Computed values

r2SCAN+rVV10 gives tetragonal (P42/nmc) ZrO2 with N on 3.12% of the anion sites and compensating vacancies on 1.56% of the O sites (stress-free, Zr32O61N2 cell) a mean net Bader charge of Zr of 2.68 e, a mean net Bader charge of O of -1.35 e and a mean net Bader charge of N of -1.74 e.

r2SCAN+rVV10 predicts that the tetragonal P42/nmc phase of ZrO2 with 1.56% of the O sublattice left vacant without charge compensation (pseudomorphic to the polar phase's (001) plane biaxially strained by +2%, adopting its own minimum-energy orientation, Zr32O63 cell) (remark: the tetragonal cell is distorted, and is tetragonal only on average) has a mean net Bader charge of Zr of 2.64 e and a mean net Bader charge of O of -1.34 e.

r2SCAN+rVV10 gives monoclinic (P21/c) ZrO2 with uncompensated vacancies on 3.12% of the O sites (stress-free, Zr32O62 cell) a mean net Bader charge of Zr of 2.61 e and a mean net Bader charge of O of -1.34 e.

r2SCAN+rVV10 predicts that tetragonal (P42/nmc) HfO2 doped with 25 at.% Zr (cation basis) (relaxed lattice parameters and positions (zero stress), one Hf24Zr8O64 SQS, no configurational averaging) has a mean net Bader charge of Zr of 2.70 e, a mean net Bader charge of Hf of 2.74 e and a mean net Bader charge of O of -1.36 e.

r2SCAN+rVV10 predicts that polar orthorhombic (Pca21) ZrO2 with uncompensated vacancies on 6.25% of the O sites (stress-free, Zr32O60 cell) has a mean net Bader charge of Zr of 2.53 e and a mean net Bader charge of O of -1.35 e.

r2SCAN+rVV10 gives polar orthorhombic (Pca21) ZrO2 ((111) film at +1% biaxial strain) a mean net Bader charge of Zr of 2.69 e and a mean net Bader charge of O of -1.35 e.

r2SCAN+rVV10 gives antipolar orthorhombic (Pbca) HfO2 with Zr on 75% of the cation sites, with the dopants filling adjacent cation planes in turn, normal to the polar phase's a axis (stress-free, Zr24Hf8O64 cell) a mean net Bader charge of Zr of 2.69 e, a mean net Bader charge of Hf of 2.73 e and a mean net Bader charge of O of -1.35 e.

r2SCAN+rVV10 predicts that non-polar orthorhombic (Pbcn) HfO2 with Zr on 50% of the cation sites, with the dopants filling adjacent cation planes in turn, normal to the polar phase's b axis (σ = 0, Hf16Zr16O64 supercell) has a mean net Bader charge of Zr of 2.71 e, a mean net Bader charge of Hf of 2.74 e and a mean net Bader charge of O of -1.36 e.